Computed values

formula & symmetry & functional & G [GPa] & modulus of elasticity in tension [GPa] \\
\hline
Li2InGa2Ge2As & P3m1, no. 156 & r2SCAN+rVV10 & 44 & 106 \\